Computed values

## GaO$_{4}$V in I-4, #82
GGA-PBEsol results
lowest zone-center optical phonon frequency (negative if imaginary): 65.02 1/cm
⟨ε$_{∞}$⟩: 2.857
long-wavelength refractive index n$_{∞}$ averaged over polarisation directions: 1.690
Δn (n$_{e}$ − n$_{o}$): 0.009

## WHf3Se8 in P-6m2
rVV10 results
lowest zone-center optical phonon frequency (negative if imaginary): 10.50 1/cm

## stannite Cu2HgSnSe4 in I-42m
GAM results
lowest zone-center optical phonon frequency (negative if imaginary): 36.96 1/cm

## ordered Ta$_{0.5}$Nb$_{0.5}$S$_{1.75}$Se$_{0.25}$ in P3m1, #156
rVV10 results
lowest zone-center optical phonon frequency (negative if imaginary): 19.14 1/cm